First-principles data

amorphous In-Zn-O with In:Zn = 2:1, O atom (bonded to 2 In and 2 Zn; 2.79 Å from the defect) at interstitial H (charge -1; as H on metal; nearest metals Zn at 1.6 Å, Zn at 1.7 Å, In at 3.0 Å, Zn at 3.3 Å and In at 3.4 Å); LAK on r2SCAN geometries (remark: such values missed their lab check; a learned potential made the glass; usually not the lowest form at this charge); quadrupole coupling C_Q of ¹⁷O: -0.46 MHz
low-density amorphous InGaZnO4 (5.24 g/cm³), O atom (bonded to 1 In and 2 Zn at 1.92 to 2.04 Å), pristine, quenched model 4; LAK on r2SCAN geometries (remark: such values missed their lab check; a learned potential made the glass; the sign means little, as η is near 1); quadrupole coupling C_Q of ¹⁷O: 3.15 MHz
amorphous indium gallium zinc oxide with an atomic ratio of In:Ga:Zn = 4:2:3, O atom (bonded to 2 In and 2 Zn; 3.50 Å from the defect) at interstitial H (charge -1; as a hydroxyl; nearest metals Zn at 2.3 Å, Ga at 2.5 Å, Zn at 2.6 Å, In at 2.8 Å and Zn at 2.9 Å); HSE06 on r2SCAN geometries (remark: such values missed their lab check; a learned potential made the glass; it may ionize in a larger cell; metals trap two of the electrons, and in HSE06 such forms are almost never as stable as charge +1; includes a lasting rearrangement of the glass); quadrupole coupling C_Q of ¹⁷O: 4.55 MHz
amorphous In-Zn-O with In:Zn = 1:2, O atom (bonded to 2 In and 1 Zn at 1.95 to 2.13 Å), pristine, quenched model 1; HSE06 on r2SCAN geometries (remark: such values missed their lab check; a learned potential made the glass); quadrupole coupling C_Q of ¹⁷O: 4.11 MHz
amorphous indium gallium zinc oxide with an atomic ratio of In:Ga:Zn = 2:1:1, O atom (bonded to 3 In and 1 Ga; 3.03 Å from the defect) at interstitial H (charge -1; as H on metal; nearest metals Ga at 1.5 Å, In at 2.3 Å, In at 2.9 Å, In at 3.1 Å and In at 3.3 Å); HSE06 on r2SCAN geometries (remark: such values missed their lab check; a learned potential made the glass; usually not the lowest form at this charge; includes a lasting rearrangement of the glass); quadrupole coupling C_Q of ¹⁷O: 4.25 MHz
amorphous In-Ga oxide (In:Ga = 1:2), O atom (bonded to 1 In and 2 Ga; 3.36 Å from the defect) (the higher in coupling of 2 such) at an O vacancy (charge 0; the missing O was bonded to 1 In and 2 Ga; nearest metals Ga at 1.6 Å, Ga at 1.7 Å, In at 2.2 Å, In at 3.3 Å and Ga at 3.5 Å); DFT-r2SCAN (remark: such values missed their lab check; a learned potential made the glass); quadrupole coupling C_Q of ¹⁷O: 4.85 MHz; field-gradient asymmetry η: 0.53
amorphous indium gallium zinc oxide with an atomic ratio of In:Ga:Zn = 1:1:2, O atom (bonded to 1 In, 1 Ga and 1 Zn at 1.83 to 2.11 Å), pristine, quenched model 5; HSE06 on r2SCAN geometries (remark: such values missed their lab check; a learned potential made the glass); quadrupole coupling C_Q of ¹⁷O: 4.66 MHz
amorphous indium gallium zinc oxide with an atomic ratio of In:Ga:Zn = 2:1:3, O atom (neighbours Ga at 1.87 Å (which has 4 O), In at 2.15 Å (6 O), In at 2.19 Å (5 O), In at 2.62 Å (5 O); 2.85 Å from the defect) at interstitial H (charge -1; as H on metal; nearest metals In at 1.7 Å, Ga at 2.6 Å, Zn at 2.7 Å, Ga at 2.8 Å and Zn at 3.1 Å); DFT-r2SCAN (remark: such values missed their lab check; a learned potential made the glass; usually not the lowest form at this charge; includes a lasting rearrangement of the glass); quadrupole coupling C_Q of ¹⁷O: 3.86 MHz; field-gradient asymmetry η: 0.17
amorphous In-Ga-Zn oxide (In:Ga:Zn = 4:1:1), O atom (bonded to 4 In at 2.13 to 2.37 Å), defect-free, quenched sample 2; HSE06 on r2SCAN geometries (remark: such values missed their lab check; a learned potential made the glass); quadrupole coupling C_Q of ¹⁷O: -2.72 MHz
amorphous indium gallium zinc oxide with an atomic ratio of In:Ga:Zn = 3:1:2, O atom (bonded to 3 In; 3.82 Å from the defect) at an O vacancy holding one H (charge -1; as H on metal; the missing O was bonded to 2 In and 2 Zn; nearest metals In at 1.3 Å, In at 1.7 Å, In at 2.8 Å, Zn at 3.8 Å and Ga at 3.8 Å); DFT-r2SCAN (remark: such values missed their lab check; a learned potential made the glass; metals trap two of the electrons, and in HSE06 such forms are almost never as stable as charge +1); quadrupole coupling C_Q of ¹⁷O: 4.75 MHz; field-gradient asymmetry η: 0.33
amorphous Ga-Zn-O with Ga:Zn = 1:1, O atom (bonded to 1 Ga and 3 Zn; 2.93 Å from the defect) at interstitial H (charge -1; as H on metal; nearest metals Zn at 1.7 Å, Zn at 1.9 Å, Zn at 2.3 Å, Zn at 2.8 Å and Zn at 3.0 Å); LAK on r2SCAN geometries (remark: such values missed their lab check; a learned potential made the glass; usually not the lowest form at this charge; includes a lasting rearrangement of the glass); quadrupole coupling C_Q of ¹⁷O: 2.28 MHz
amorphous In-Ga-O with In:Ga = 2:1, O atom (bonded to 1 In and 2 Ga at 1.83 to 2.12 Å), pristine, quenched model 2; r2SCAN with semicore states (remark: such values missed their lab check; a learned potential made the glass); quadrupole coupling C_Q of ¹⁷O: 5.79 MHz